Simulation summary

Formula & System & Method & Remark & Work function Φ [eV] \\
\hline
ordered PtS0.75Se1.25 & Bi_Pt center (site 4 of 4) in a sheet, 12.5% Bi doping & DFT-PBEsol & doubtful & 4.88 \\